Calculated properties

## AlNaSi (P4/nmm), n-type conduction
HSE06+SOC results
maximum PF/τ at 300 K: 2.8 ×10¹⁰ W/(m K² s)
maximum PF/τ at 600 K: 12 ×10¹⁰ W/(m K² s)
maximum PF/τ at 900 K: 26 ×10¹⁰ W/(m K² s)

## Sn2AgYSe4 (P2/m), holes
HSE06+SOC results
maximum PF/τ at 300 K: 19 ×10¹⁰ W/(m K² s)
maximum PF/τ at 600 K: 46 ×10¹⁰ W/(m K² s)
maximum PF/τ at 900 K: 71 ×10¹⁰ W/(m K² s)

## LaAlWO6 (P312), holes
HSE06+SOC results
maximum PF/τ at 300 K: 15 ×10¹⁰ W/(m K² s)
maximum PF/τ at 600 K: 28 ×10¹⁰ W/(m K² s)
maximum PF/τ at 900 K: 34 ×10¹⁰ W/(m K² s)

## MgGa2Se2S2 (R-3m), holes
HSE06+SOC results
maximum PF/τ at 300 K: 11 ×10¹⁰ W/(m K² s)
maximum PF/τ at 600 K: 25 ×10¹⁰ W/(m K² s)
maximum PF/τ at 900 K: 39 ×10¹⁰ W/(m K² s)

## Pd4Zr3As4 (Pm), holes
HSE06+SOC results
maximum PF/τ at 300 K: 1.4 ×10¹⁰ W/(m K² s)
maximum PF/τ at 600 K: 2.7 ×10¹⁰ W/(m K² s)
maximum PF/τ at 900 K: 3.5 ×10¹⁰ W/(m K² s)

## ZnSrOSe (P63mc), n-type conduction
r2SCAN+SOC results
highest power factor normalised by the relaxation time at 600 K with a Seebeck coefficient of magnitude no less than 100 microvolts per K: 5.7 ×10¹⁰ W/(m K² s)
highest power factor normalised by the relaxation time at 900 K with a Seebeck coefficient of magnitude no less than 100 microvolts per K: 11 ×10¹⁰ W/(m K² s)

## Mg3In2S6 (R3), holes
HSE06+SOC results
maximum PF/τ at 300 K: 8.6 ×10¹⁰ W/(m K² s)
maximum PF/τ at 600 K: 16 ×10¹⁰ W/(m K² s)
maximum PF/τ at 900 K: 18 ×10¹⁰ W/(m K² s)

## ThNBr (P4/nmm), n-type conduction
r2SCAN+SOC results
maximum PF/τ at 300 K: 3.7 ×10¹⁰ W/(m K² s)
maximum PF/τ at 600 K: 9.8 ×10¹⁰ W/(m K² s)
maximum PF/τ at 900 K: 16 ×10¹⁰ W/(m K² s)